Crystal; Case; Theory; Remark; Gallium-69 hyperfine parameter along the principal axis of weakest coupling [MHz]; Intermediate-magnitude principal value of the ⁶⁹Ga hyperfine tensor [MHz]; Largest-magnitude principal value of the ⁶⁹Ga hyperfine tensor [MHz]
GaN; Sb-on-N substitution (Sb_{N}), charge +1, spin 1/2, about C1 symmetry, nucleus: Ga with 4 N at 1.92 to 1.96 Å, 5.01 Å from the atom with the most spin; HSE06; the isotropic part lacks core polarization; 6.99; 8.26; 19.9
monoclinic Ga2O3; N-on-O substitution paired with a N-on-O substitution (N_{O}–N_{O}), charge +1, spin 1/2, on the O site with 3 Ga at a mean 1.87 Å and the O site with 3 Ga at a mean 1.87 Å, about C2h symmetry, nucleus: Ga with 6 O at 1.91 to 2.12 Å, 4.35 Å from the atom with the most spin, mean of 4 alike; HSE06; "this charge is never the stable one; the isotropic part lacks core polarization"; -2.80; -3.18; -3.42